Simulation summary

At the DFT-r2SCAN level, In2Ga2Al in P4/mbm shows an electronic DOS at the Fermi energy of 0.41 per eV per atom.

According to DFT-HSE06, La5Y11O24 in P1 has a theoretical band gap of 5.1 eV.

According to DFT-r2SCAN, Au8Cu4Ca in I4/mmm has a ħω_p (intraband, unscreened) of 5.45 eV, a minimum unscreened plasma energy over polarizations of 4.84 eV, a Q_LSP (−ε′/ε″) at 633 nm of 1.3, a solar-weighted absorptance of an optically thick sample of 27 %, a daylight transmittance of a 10 nm film of 39 % and a width of the hyperbolic region of 0.00 eV.

At the DFT-HSE06 level, tavorite-type lithium titanyl phosphate shows a theoretical band gap of 5.0 eV.